According to r2SCAN, AlTi2V2N3 in P63/mmc (remark: metallic, and in good metals electrons carry most of the heat) has a Pugh's ratio B/G of 1.38, a longitudinal wave speed cL of 8.98 km s⁻¹, a sound velocity vT (shear mode) of 5.45 km s⁻¹, a mean sound velocity vm of 6.03 km s⁻¹, a Debye characteristic temperature of 813 K and an amorphous limit of the lattice thermal conductivity of 2.3 W/(m K).

According to r²SCAN+rVV10, C₁₉H₂₄N₄O₂ in P1 has a splitting of the top two valence bands of 0.21 eV.

According to r²SCAN shifted to the HSE06 gap, Co₂MnSe₄ in Fd3̄m has a zero-frequency electronic refractive index of 3.47, a high-frequency dielectric constant of 12.1, a real refractive index (589 nm) of 4.81, a photon energy at which the direct absorption coefficient reaches 1 μm⁻¹ of 1.95 eV, a theoretical absorption onset relative to the band gap of 0.66 eV and a photon energy at which the direct absorption coefficient reaches 10 μm⁻¹ of 2.04 eV.

According to r²SCAN+U, NaCeVF₆ in P3̄1c has a magnetization M of 0.00 Bohr magnetons per atom.